Simulation summary

According to DFT (r2SCAN), cubic PtCa₃Sr (Pm3̄m) has a lowest of the three principal plasma energies of 3.24 eV, a planar-surface αs of 37 %, a Q_LSP (−ε′/ε″) at 633 nm of 0.97, a reflectance at 633 nm of 65 %, a luminous transmittance in daylight (10 nm film) of 54 % and a 633 nm reflectivity contrast between light polarizations of 0 points.
According to DFT (r2SCAN), MgZnWN3 (Cc) has a mass per unit volume of 6.98 g/cm³, a cohesive energy Ec of 4.80 eV per atom and a density of states at the Fermi level of 0.233 per eV per atom.
According to DFT (r2SCAN), tetragonal SnIn₂La (P4/mmm) has a r2SCAN resistivity of a square wire of width 8 nm at 300 K of 28.7 μΩ-cm.
According to DFT (r2SCAN), spinel CdY₂S₄ has an electron density-of-states effective mass of 0.272 m0, an electron effective mass in the lightest direction of 0.282 m0, an electron effective mass in the heaviest direction of 0.282 m0, an energy separation to the next conduction band at the CBM of 1.16 eV, a density of states effective mass of holes mdh of 2.77 m0 and a minimum eigenvalue of the hole effective-mass tensor of 1.09 m0.
According to DFT (r2SCAN), Nb2InC MAX phase (P63/mmc) has a mass per unit volume of 8.21 g/cm³, a decomposition energy ΔEd (compound minus competing phases) of -48 meV per atom, a cohesive energy Ec of 6.24 eV per atom and a density of states at the Fermi level of 0.42 per eV per atom. In the lab, Nb2InC (P63/mmc) shows a density of 8.3 g/cm³.
According to r2SCAN, of the electrons alone, at long wavelengths, In2O2(C4O4) (C2/m) has a birefringence magnitude of 0.344 and a refractive index (RI) of 1.952.
According to DFT (r2SCAN), tetragonal Ni₄Nb₄Si₇ (I4/mmm) has a shear modulus of elasticity of 119 GPa and a modulus of elasticity in tension of 301 GPa.
At the DFT (r2SCAN) level, chalcopyrite MgSiN2 (I-42d) shows an electron effective mass m* of 0.43 m0.
According to DFT (r2SCAN), Na6SnAs (P-6m2) has a magnetization M of 0.00 Bohr magnetons per atom.
At the DFT (r2SCAN) level, orthorhombic Sn₂HgSrO₆ (Pmn2₁) (temperature: 300) shows a 4-phonon to total scattering rate ratio for heat-carrying modes (phonon BTE, r2SCAN, 300 K) of 26 % and a cutoff MFP giving half of the total lattice thermal conductivity at 300 K by the BTE with the r2SCAN meta-GGA of 2.4 nm.
According to DFT (r2SCAN), tetragonal potassium tetracyanothallate(III) (I4₁/a) has a high-frequency dielectric constant of 2.32, a lowest optical phonon frequency at Γ of 46 1/cm and a maximum zone-center phonon frequency with LO-TO splitting of 2243 1/cm.
At the r2SCAN+rVV10 level, Na2LiAlF6 (Ibca) shows a formation energy from the elements of -3.41 eV per atom.